Computed values

Q: What does PBEsol give for HfTaNb4B8 (space group C2/m) (+2.25% biaxial strain in the (001) plane)?
A: The DOS near E_F (about ±0.4 eV) is 0.261 states/eV per atom, the strain energy is 21.08 meV atom⁻¹ and the mean in-plane stress (negative in compression) is 13.94 GPa.